Computed values

Formula	Space group	Case	Theory	Remark	Result
Ta$_3$TeS	Cmcm	-	HSE06+D3(BJ)	-	formation energy from the elements -0.58 eV atom⁻¹
MgHgTe$_2$	P$\bar{4}$m2	+0.5% (001) biaxial strain	DFT-r2SCAN	-	softest optical mode frequency at q = 0 (negative if unstable) 31.63 cm⁻¹
Ca2NbN3	C2/c	-	DFT-HSE06	-	theoretical band gap 2.08 eV
In$_2$Al$_2$P$_3$As	P$\bar{4}$m2	-	DFT-HSE06	-	theoretical band gap 1.97 eV
Si4Ge3Sn	Cm	-	MACE-MPA-0 (machine-learned potential)	without LO-TO splitting	highest Γ-point phonon frequency 416 cm⁻¹
RbCd$_2$BO$_3$Cl$_2$	R32	-	GAM	doubtful: it includes the strain energy of another functional's geometry	formation energy from the elements -1.57 eV atom⁻¹
MoAg8	I4/mmm	-	DFT-PBEsol	without LO-TO splitting	highest Γ-point phonon frequency 174 cm⁻¹
NbRuNiCu	P-1	-	N12	-	V/N 13.1 Å³ per atom
MgGa$_2$Te$_4$	P$\bar{4}$2m	-	MS2	-	formation energy from the elements -0.48 eV atom⁻¹
bismuthyl iodide	C2/m	-	rVV10	-	softest optical mode frequency at q = 0 (negative if unstable) 38.46 cm⁻¹
In$_2$Ga$_2$P$_3$Sb	Cmm2	-	sX-LDA	-	V/N 24.4 Å³ per atom
Hf5ZrGa3O3	Cm	-	DFT-r2SCAN	-	average distance d$_{avg}$ from Hf to the 3 nearest atoms 2.308 Å; average distance d$_{avg}$ from Zr to the 3 nearest atoms 2.344 Å
InGa$_3$P$_2$As$_2$	P3m1	at 1 gigapascals	DFT-PBEsol	-	theoretical minimum direct energy gap 0.580 eV
AlB4N5	R3m	-0.5% biaxial strain in the (0001) plane	PET-OMat-S+D3(BJ) (machine-learned potential)	-	V/N 6.7 Å³ per atom
Sr2SnPbBr8	C2/m	-	DFT (LDA)	-	effective mass of electrons 0.61 m0
Sn4CdTe5	I4/m	-	HISS	-	V/N 31.1 Å³ per atom
Ba2SeH2	I4/mmm	-1% biaxial strain in the (100) plane	HISS	-	theoretical minimum direct energy gap 3.267 eV; total energy per atom referenced to zero strain 1.352 meV/atom; ⟨σ$_∥$⟩ (tension positive) -0.911 GPa
W$_2$IrPt	Cmmm	-	DFT-PBEsol	without LO-TO splitting	highest Γ-point phonon frequency 199 cm⁻¹
Zn$_4$S$_2$SeTe	I$\bar{4}$2m	-	M06-SX	-	theoretical minimum direct energy gap 2.428 eV; m$_h$* (harmonic average over directions) 0.313 m0
In$_3$GaTeSeS$_2$	Pm	-	PET-MAD-S 1.6 (machine-learned potential)	-	V/N 26.8 Å³ per atom
K2MoOF5	I4mm	-	PET-OMat-S (machine-learned potential)	-	softest optical mode frequency at q = 0 (negative if unstable) -63.31 cm⁻¹
TiVCSi	P$\bar{3}$m1	-	PET-OMAD-S (machine-learned potential)	-	Hill-averaged shear modulus G$_H$ 125.1 GPa; Hill-averaged Young's modulus 305.2 GPa; c$_{11}$ 307.6 GPa; c$_{12}$ 102.3 GPa; c$_{13}$ 120.7 GPa; c$_{33}$ 335.7 GPa
HfFeIrIn	F$\bar{4}$3m	+1.2% (110) biaxial strain	AM05	-	N(E) within ~0.2 eV of E$_F$ 0.294 states/eV per atom; Fermi velocity averaged over the Fermi surface 2.347 10⁵ m/s
Bi$_2$Sb$_2$S$_3$Te$_3$	R$\bar{3}$m	-	rVV10	-	softest optical mode frequency at q = 0 (negative if unstable) 17.96 cm⁻¹